Simulation summary

* reaction Ru(CH2CHCH2)2(cod)* + O* → Ru(CH2CHCH2)(CH2CHCH)(cod)* + OH* on Ru(0001), cod: 1,5-cyclooctadiene: RPBE//rev-vdW-DF2 (remark: a lower path, on which other bonds change too, may exist) activation barrier from the separately adsorbed reactants 1.25 eV